* FrCuF5 (space group Immm): DFT (r2SCAN) highest phonon frequency ω_max 687 cm-1, zone-center wavenumber νLO of the highest longitudinal mode 678 cm-1